First-principles data

Compound  Symmetry  Case  Method  Remark  Result
anatase TiO2 with 1 Zn for Ti and 1 interstitial Zn in 8 formula units  -  lowest arrangement found, stress-free, space group P1, the ideal anatase cell's axes a ≤ b, single domain at 0 K and fixed strain  DFT-LDA  the same calculation in r2SCAN+rVV10 missed its lab check; the cell is polar, so this may be a frozen ferroelectric's response  permittivity between fields of ±1 MV/cm (along b) 50.3; polarization induced by 1 MV/cm (along b, in the stiffer sense) 4.24 μC/cm²; energy density stored at 1 MV/cm (along b, in the stiffer sense) 2.11 J/cm³; polarization induced by 1 MV/cm (along b, in the softer sense) 4.49 μC/cm²; energy density stored at 1 MV/cm (along b, in the softer sense) 2.28 J/cm³
the reaction Ti(N(CH3)2)2* → Ti(CH3NCH2)(N(CH3)2)* + H* on N/Ti-terminated TiN(100)  -  -  r2SCAN+rVV10//rev-vdW-DF2  this method puts whole depositions too far uphill  reaction energy (each species adsorbed separately) 0.44 eV
AlAs  -  carbon at the aluminum position, charge state +1  DFT (PBEsol)  -  distance from C to As (the 4 nearest As) 2.11 Å; stretching force constant between C and As (the 4 nearest As) 4.3 eV/Å²
nickeline (NiAs)  P63/mmc  -  r2SCAN meta-GGA  not checked against measurements; the lattice has imaginary phonons at 295 K in one or more functionals  product ρλ of resistivity and mean free path (constant mean free path, along a) 8.88 ×10⁻¹⁶ Ω m²; product ρλ of resistivity and mean free path (constant mean free path, along c) 7.81 ×10⁻¹⁶ Ω m²; product ρλ of resistivity and mean free path (constant mean free path, averaged over directions) 8.49 ×10⁻¹⁶ Ω m²
bare Si(100), with buckled dimers (p(2×2))  -  one impact of a neutral 15 eV Ar atom, incident along the normal, aimed at a point 0.1 Å from the highest Si atom, on a line that passes 0.10 Å from Si at the top and 1.82 Å from Si 1.4 Å below the top, slab at 0 K, depths below the host's highest atom, negative above it  r2SCAN molecular dynamics  one trajectory, not a mean  kinetic energy of the projectile (at 1.3 fs) 14.99 eV; kinetic energy of the projectile (at 8.9 fs) 14.83 eV; kinetic energy of the projectile (at 16.7 fs) 13.98 eV; kinetic energy of the projectile (at 24.9 fs) 11.49 eV; kinetic energy of the projectile (at 32.5 fs) 5.50 eV; kinetic energy of the projectile (at 36.9 fs) 2.50 eV
low-density non-crystalline InGaZnO4 (mass density 5.24 g/cm³)  -  O atom (bonded to 2 In, 1 Ga and 1 Zn at 1.83 to 2.54 Å), defect-free, melt-quenched sample 5  r2SCAN meta-GGA  such values missed their lab check; a learned potential made the glass; the sign means little, as η is near 1  quadrupole coupling C_Q of ¹⁷O 2.13 MHz; field-gradient asymmetry η 0.99
the gas-phase dissociative ionization e⁻ + InMe(NH2)2 → In(NH2)2⁺ + CH3 + 2 e⁻  -  -  PBE0-D3(BJ)//ωB97X-D3(BJ)  not checked against measurements  thermochemical threshold energy at 0 K 9.28 eV
antipolar orthorhombic Pbca Hf0.5Zr0.5O2 with a gallium cation fraction of 6.25% and a compensating oxygen-vacancy concentration of 1.56% of O sites  -  epitaxially strained to the (111) plane of the polar phase at +2% biaxial strain, in its own lowest-energy orientation, single Hf15Zr15Ga2O63 SQS  HSE06 on r2SCAN+rVV10 geometries  not checked against measurements  computed band gap (counting any defect levels) 5.40 eV
surface-bound SiI2 on IrSi (011) in the b < a < c axis setting, Si-terminated  -  -  r2SCAN+rVV10//rev-vdW-DF2  the same calculation in rev-vdW-DF2 missed its lab check on binding energies  harmonic free energy of adsorption at 10 Pa (200 °C) -2.44 eV; harmonic free energy of adsorption at 10 Pa (300 °C) -2.17 eV; harmonic free energy of adsorption at 10 Pa (400 °C) -1.89 eV
TaI2(ads) → TaI(ads) + I(ads) on ε-TaN(10-11) (N termination)  -  -  r2SCAN+rVV10//rev-vdW-DF2  the same calculation in rev-vdW-DF2 missed its lab check  activation barrier from the adsorbed reactant 0.11 eV
cubic Y2O3  -  pair made of aluminum at the yttrium position and hydrogen in an interstitial position, charge +1, C1 symmetry, local vibrational mode: the highest of 6, mainly a stretch of O-H  PBEsol at r2SCAN's lattice  the structure may be metastable in r2SCAN; rough, as the stretch pulls hard on its neighbours  harmonic wavenumber 3049 cm-1
m-ZrO2 (001) slab in vacuum (P21/c, 6 cation layers)  -  biaxial strain ε = -1.5%, bare surfaces  r2SCAN+rVV10  not checked against measurements  mean cation Bader charge in cation layer 1 (counted from the surface, mean of both faces) 2.60 e; mean cation Bader charge in cation layer 2 (counted from the surface, mean of both faces) 2.67 e; mean cation Bader charge in cation layer 3 (counted from the surface, mean of both faces) 2.67 e
amorphous form of Ga2O3  -  O atom (bonded to 3 Ga at 1.83 to 2.00 Å), defect-free, melt-quenched sample 4  LAK on r2SCAN geometries  such values missed their lab check; a learned potential made the glass  quadrupole coupling C_Q of ¹⁷O 5.84 MHz
BN  F-43m  interstitial H, in its lowest form at each charge  HSE06 hybrid DFT  a charge isn't stable at this strain; not checked against measurements  change in formation energy at a hydrostatic volume change of -1.5% (charge 0) 194 meV; change in formation energy at -2% biaxial strain in the (001) plane in the most favourable orientation (charge 0) 395 meV
GaSb  F-43m  Fe solute atom at an Ga lattice site, coherent TB on (111),, twinned by rotation, not reflection, net charge 0  HSE06 on r2SCAN geometries  not checked against measurements; the cell has little or no gap  segregation energy (on the site nearest the fault plane, negative if bound) -0.017 eV
antipolar orthorhombic (Pbca) ZrO2 with Si on 12.5% of the cation sites, with the dopants clustered on neighbouring sites  -  no external stress, supercell composition Zr28Si4O64  r2SCAN+rVV10  not checked against measurements  shortest edge of the pseudocubic cell 5.001 Å; middle edge of the pseudocubic cell 5.047 Å; longest edge of the pseudocubic cell 5.211 Å
bare W(110)  -  reaction OMe* + H* → MeOH (ligand's removal by adsorbed hydrogen; following MeOH → OMe* + H*), 1.13 nm² cell  r2SCAN+rVV10  -  Bader charge of the reacting O atom at the transition state -1.18 e; Bader charge of the reacting H atom at the transition state 0.26 e
single Nb atom on freestanding pristine monolayer 1H-WS2  -  adsorption site, 81-atom periodic sheet  r2SCAN+rVV10  -  highest filled level relative to the vacuum (on the atom's side) -4.26 eV; lowest empty level relative to the vacuum (on the atom's side) -3.57 eV
β-Si3N4(0001) with NH2 and NH coverages of 6.0 and 6.0 nm⁻²  -  band of the wag of CH2 bonded to C and Si (mixed with the rock of CH3 bonded to C; one mode per cell) at the reacting site after the step N-H* + Si(nPr)Cl3 → N-Si(nPr)Cl2* + HCl, slab model with a cell area of 1.5 nm²  r2SCAN+rVV10  the product may have lower forms  share of the named motion in the band 65 %
the gas-phase dissociative electron attachment e⁻ + GeH2F2 → GeHF2 + H⁻  -  -  ωB97M-V//ωB97X-D3(BJ)  not checked against measurements  thermochemical threshold energy at 0 K 2.73 eV
MgO  -  vacancy on the magnesium sublattice, charge +1, spin 3/2, about C2v symmetry, nucleus: Mg with 6 O at 2.01 to 2.23 Å, 2.23 Å from the atom with the most spin, mean of 3 alike  HSE06 hybrid DFT  HSE06, which gave the structure, may spread the hole too far; the isotropic part lacks core polarization  principal ²⁵Mg hyperfine value (smallest in size) 1.35 MHz; principal ²⁵Mg hyperfine value (middle in size) 2.17 MHz; principal ²⁵Mg hyperfine value (largest in size) 2.18 MHz
adsorbate-free Cu(111)  -  surface Cu atom (bonded to H and 9 Cu; level with the adsorbate-free surface's top heavy atom; one of 3 alike) beside reacted HI (split into I (on Cu) and H (on Cu)), adsorbate coverage of 1.14 per nm²  RPBE ΔSCF on r2SCAN+rVV10 geometries  its lab check passed, but had no case like this; other products may be lower  core-level Cu 2p3/2 binding energy (from the Fermi level, calibrated to one measured line) 932.71 eV; core-level Cu 2p3/2 binding-energy shift (relative to the substrate's own line) -0.10 eV
CoCl adsorbed on Si-terminated CoSi2(111) precovered with 2.7 Co per nm²  -  periodic surface cell of 1.12 square nanometres  rev-vdW-DF2  the program warned about an electronic state  net Bader charge on the adsorbate -0.57 e; work function change on adsorption 0.18 eV; highest harmonic wavenumber of the adsorbate 227 cm-1
CH3I* → CH3* + I* on Ru/Si-terminated RuSi(110) with the CsCl structure  -  -  rev-vdW-DF2  -  C-I distance in the transition state (breaking bond) 2.73 Å; magnitude of the transition state's imaginary frequency (rigid slab) 399 cm-1; net Bader charge on the adsorbate in the transition state -0.12 e; zero-point correction to the forward barrier -0.07 eV